Simulation summary

| Formula | Space group | Theory | Remark | Energy relative to the composition-weighted average of Ti₂SiGe₃ and Ti₂TaGe₃ in their P2/c forms [meV per atom] |
|---|---|---|---|---|
| TaTi₄SiGe₆ | P2, no. 3 | BLYP | doubtful: the cell and its end members may not have kept one structure | -1.188 |